First-principles data

- trigonal TiMn₂Sr₃O₉ (P-3m1): r2SCAN formation energy -2.90 eV per atom
- CsCl-type CoSi (Pm-3m): r2SCAN formation energy -0.33 eV per atom; vs measured: CoSi (P213): formation enthalpy = -100.4 kJ/mol (298 K)
- monoclinic CuAcTeS (P2₁/c): r2SCAN+rVV10 formation energy -1.52 eV per atom
- monoclinic MgAg₂GeO₄ (P2/m): r2SCAN formation energy -1.54 eV per atom
- hexagonal In₃BO₃ (P6₃/m): r2SCAN formation energy -1.49 eV per atom
- monoclinic Sn₅InCd₅Ag₁₂GdTe₁₂Se₁₂ (C2): r2SCAN+rVV10 formation energy -0.36 eV per atom
- trigonal Ti₂PbO₆ (P-31m): HSEsol formation energy -2.45 eV per atom
- TlCa3InTe4 (P3m1): r2SCAN formation energy -1.37 eV per atom
- rhombohedral AlZn (R-3m): r2SCAN formation energy 0.03 eV per atom
- NiZnAs (P-42m): r2SCAN formation energy -0.20 eV per atom
- orthorhombic NbTlK₃O₃F₃ (Aem2): r2SCAN+rVV10 formation energy -2.69 eV per atom
- triclinic BaB₃₈N₃₈ (P-1): r2SCAN+rVV10 formation energy -1.35 eV per atom
- triclinic Sn₄Rh₂MnRb₃O₁₄ (P-1): r2SCAN formation energy -1.70 eV per atom
- hexagonal AsN (P6₃mc): r2SCAN+rVV10 formation energy 0.58 eV per atom
- tetragonal Bi₃Sn₂Mo₁₅ (P4/mmm): r2SCAN+rVV10 formation energy 0.03 eV per atom
- orthorhombic NaSi₂N₃ (Cmc2₁): r2SCAN formation energy -1.22 eV per atom
- trigonal Nb₂Hf₇C₈As₂ (P-3m1): r2SCAN+rVV10 formation energy -0.94 eV per atom
- double perovskite WZnBa₂O₆: HSE06 formation energy -2.50 eV per atom
- rhombohedral IrMgAc₃ (R3m): r2SCAN+rVV10 formation energy -0.37 eV per atom
- tetragonal SnScSbO₆ (P4₂nm): r2SCAN formation energy -2.33 eV per atom
- monoclinic Nb₄YC₅ (C2/m): r2SCAN formation energy -0.59 eV per atom
- hexagonal Ga₃Nb₈N₄ (P-6m2): r2SCAN formation energy -0.80 eV per atom
- tetragonal NdTeF (P4/nmm): r2SCAN+rVV10 formation energy -2.94 eV per atom
- Na3Y4AgSe4S4 (C2/m): r2SCAN formation energy -1.91 eV per atom
- monoclinic GaBeAgTe₃ (Cm): r2SCAN+rVV10 formation energy -0.31 eV per atom
- trigonal Pd₂RuCo₃ (P-3m1): r2SCAN formation energy 0.09 eV per atom
- WMoS4 (Pc): rev-vdW-DF2 formation energy -0.93 eV per atom
- rhombohedral Bi₃YK₄S₈ (R-3m): r2SCAN+rVV10 formation energy -1.25 eV per atom
- tetragonal Si₃C₂S₂ (P-4m2): r2SCAN+rVV10 formation energy -0.42 eV per atom
- triclinic SnRu₄Ge₂Si (P1): r2SCAN formation energy -0.25 eV per atom
- hexagonal TaCsTe₃ (P6₃/mmc): r2SCAN+rVV10 formation energy -0.74 eV per atom
- MgIrAl2 (P4/mmm): r2SCAN+rVV10 formation energy -0.44 eV per atom